First-principles data

Task: estimate the harmonic transition-state theory on optB88-vdW//rev-vdW-DF2 result for the reaction Rh(cod)(Cp)* → Rh(Cp)* + cod* on Rh(111) precovered with 7.6 CO per nm² (1.57 nm² cell, cod: 1,5-cyclooctadiene) (remark: the same calculation in rev-vdW-DF2 missed its lab check on clean surfaces' barriers; the barrier may be too high, as the path starts above the reactants' lowest state; DFT didn't follow the whole path; may be too fast, as any rise to the separated fragments isn't counted).
Answer: log10(kf/s⁻¹) at 200 °C -8.6, log10(kf/s⁻¹) at 300 °C -4.8 and log10(kf/s⁻¹) at 400 °C -2.2

Q: What does harmonic transition-state theory on r2SCAN+rVV10//rev-vdW-DF2 give for HCHO* → CH₂* + O*, Al/Cu-terminated θ-CuAl₂(101) (remark: the same calculation in rev-vdW-DF2 missed its lab check on barriers)?
A: The log10(kf/s⁻¹) at 200 °C is 6.8, the log10(kf/s⁻¹) at 300 °C is 7.9, the log10(kf/s⁻¹) at 400 °C is 8.7, the log10 of the site-normalized backward rate constant in s⁻¹ at unit coverages, 300 °C is -5.6 and the log10 of the reaction probability per gas-surface collision at 300 °C is 0.0.

Q: What does harmonic transition-state theory on rev-vdW-DF2 give for the reaction CH2C(O)O* → CHC(O)O* + H* on Ir(100) (remark: this method missed its lab check on barriers)?
A: The log10(kf/s⁻¹) at 200 °C is 9.1, the log10(kf/s⁻¹) at 300 °C is 9.9, the log10(kf/s⁻¹) at 400 °C is 10.5 and the log10 of the site-normalized backward rate constant in s⁻¹ at unit coverages, 300 °C is 6.3.

Task: estimate the harmonic transition-state theory on optB88-vdW//rev-vdW-DF2 result for CHOH* → HCO* + H* over the clean Al-terminated D023-ZrAl₃(110) surface (remark: the same calculation in rev-vdW-DF2 missed its lab check on barriers).
Answer: log10(kf/s⁻¹) at 200 °C 6.6, log10(kf/s⁻¹) at 300 °C 7.5, log10(kf/s⁻¹) at 400 °C 8.2 and log10 of the site-normalized backward rate constant in s⁻¹ at unit coverages, 300 °C 0.7